DFT results

baddeleyite-type HfO2, defect pair of hafnium-site tin and hafnium-site scandium (SnHf–ScHf), charge 0, spin 1/2, about C1 symmetry, nucleus: Hf with 7 O at 2.04 to 2.23 Å, 2.23 Å from the atom with the most spin by HSE06 (remark: the isotropic part lacks core polarization) → principal ¹⁷⁷Hf hyperfine value (smallest in size) -13.4 MHz, principal ¹⁷⁷Hf hyperfine value (middle in size) -14.2 MHz, principal ¹⁷⁷Hf hyperfine value (largest in size) -15.9 MHz